Simulation summary

HSE gives the (100) surface plane of C2H4CuN8O2 (No. 2) (terminated by H over 2 N, from the bulk band edges) an electron affinity of 4.19 eV.
r²SCAN predicts that the (211) surface of Cu2MgO4 (I41/a) (ending in Cu over O, from the bulk band edges) has an electron affinity of 5.86 eV.
r²SCAN predicts that the (001) surface plane of Pr3OsO7 (No. 63) (terminated by 2 O over PrOs, from the bulk band edges) (remark: 4f levels left out) has an electron affinity of 3.78 eV.
r²SCAN+U gives the (10-11) surface plane of Sr4NiO6 (No. 167) (terminated by a half layer of Ni over O, from the bulk band edges) an electron affinity of 3.50 eV.
HSE predicts that the (100) surface of AgSnVO5 (C2/c) (ending in O over O and AgSnVO, from the bulk band edges) has an electron affinity of 4.58 eV.
HSE gives the (100) surface plane of Zn8TeSe7 (No. 216) (terminated by a half layer of Zn over 4 Se, from the bulk band edges) an electron affinity of 3.65 eV.
HSE predicts that the (011) surface plane of BaPr2NiO5 (No. 71) (terminated by a half layer of Ba over O, from the bulk band edges) (remark: 4f levels left out) has an electron affinity of 0.18 eV.
r²SCAN+rVV10 gives the (100) surface plane of Bi2AsS2 (No. 12) (terminated by Bi over S and As, from the bulk band edges) an electron affinity of 4.47 eV.
r²SCAN gives the (2-1-13) surface plane of Li8PtO6 (No. 148) (terminated by Li over Li, Li and O, from the bulk band edges) an electron affinity of 1.42 eV.
HSE gives the (105) surface plane of Cu2CdSiS4 (No. 121) (terminated by Cu over S and Cd, from the bulk band edges) an electron affinity of 3.59 eV.
r²SCAN gives the (100) surface of Ca2Ge (Pnma) (ending in Ca over Ca, from the bulk band edges) an electron affinity of 1.82 eV.
HSE gives the (01-15) surface plane of SrCaF4 (No. 166) (terminated by F over Sr, from the bulk band edges) an electron affinity of -0.47 eV.
HSE gives the (001) surface of Y5GaS9 (P-1) (ending in S over S and Y, from the bulk band edges) an electron affinity of 3.53 eV.
HSE gives the (010) surface plane of Ba5Ru2O9(O2) (No. 15) (terminated by Ba (out of Ba3Ru2) over O, 4 O, Ba2Ru2 (out of Ba3Ru2) and 2 O, from the bulk band edges) an electron affinity of 1.53 eV.
HSE predicts that the (010) surface plane of C24H26Cd2N4O10 (No. 2) (terminated by H (out of HO) over H (out of CH2O2), CH (out of CH2), H (out of CH2), Cd, CHO2 (out of CH2O2), O (out of HO) and HN, from the bulk band edges) has an electron affinity of 1.68 eV.
r²SCAN predicts that the (311) surface of SrTi(PO4)2 (C2/c) (ending in half a plane of O over half a plane of O and O, from the bulk band edges) has an electron affinity of 4.98 eV.
HSE predicts that the (010) surface plane of WMoS4 (No. 35) (terminated by 2 S over WMo, from the bulk band edges) has an electron affinity of 4.11 eV.
HSE predicts that the (011) surface of FeVO4 (Cmcm) (ending in 3 O over O, from the bulk band edges) has an electron affinity of 5.70 eV.
HSE predicts that the (0001) surface of CsPb(CO3)F (P-6m2) (ending in CsF over PbCO3, from the bulk band edges) has an electron affinity of -0.65 eV.
r²SCAN gives the (01-12) surface plane of 3R-CuAlO2 (terminated by O over CuAl, from the bulk band edges) an electron affinity of 2.78 eV.
HSE predicts that the (10-3) surface plane of Ca4Nb2O9 (No. 14) (terminated by O over CaNb2O4, from the bulk band edges) has an electron affinity of 1.90 eV.
HSE predicts that the (010) surface plane of AgAlTeSe (No. 9) (terminated by AgTe over AlSe, from the bulk band edges) has an electron affinity of 3.77 eV.
HSE gives the (10-2) surface of Mg2B2O5 (P-1) (ending in O over O and Mg2B2O, from the bulk band edges) an electron affinity of 0.53 eV.
HSE predicts that the (010) surface plane of Ba2GeP2 (No. 14) (terminated by Ge over 2 P, from the bulk band edges) has an electron affinity of 2.93 eV.
HSE gives the (010) surface plane of Cs3NaPt2(CN)8·3H2O (No. 15) (terminated by Pt2C8N6 over 2 N, from the bulk band edges) an electron affinity of 3.78 eV.
HSE predicts that the (100) surface plane of GaAl3P4 (No. 215) (terminated by Al (out of GaAl) over 2 P, from the bulk band edges) has an electron affinity of 3.51 eV.
r²SCAN gives the (001) surface of GdTa3O9 (P21/m) (ending in 2 O over Gd, from the bulk band edges) an electron affinity of 3.20 eV.
HSE predicts that the (11-2) surface plane of CaWF5 (No. 15) (terminated by 2 F over F, from the bulk band edges) has an electron affinity of 2.14 eV.
r²SCAN gives the (010) surface plane of Sr3Ga4O9 (No. 2) (terminated by Sr over O, from the bulk band edges) an electron affinity of 1.42 eV.
r²SCAN+rVV10 predicts that the (001) surface plane of C16H36Ag2N4O5 (No. 5) (terminated by H over H, CH, CH (out of CH2) and H, from the bulk band edges) has an electron affinity of 0.38 eV.
r²SCAN+U gives the (100) surface plane of magnesiochromite (MgCr2O4) (terminated by a half layer of Cr over 2 O, from the bulk band edges) an electron affinity of 3.56 eV.
r²SCAN predicts that the (100) surface of Sr4Hf3SnO12 (P-1) (ending in 2 O over O and Sr2HfSn, from the bulk band edges) has an electron affinity of 1.61 eV.